First-principles data

We ran HSE06 hybrid DFT on migration of the zirconium interstitial in sinoite (N<sub>2</sub>OSi<sub>2</sub>) (path: the lowest for long-range travel along one line, charge +2) (remark: not checked against measurements) and found that its migration barrier is 1.29 eV and its migration volume ΔV<sub>m</sub> = ∂E<sub>m</sub>/∂P is 3.5 Å^3.
We ran HSE06 hybrid DFT on migration of the nickel interstitial in AsGa (path: the lowest for long-range travel, charge 0) and found that its migration barrier is 0.44 eV.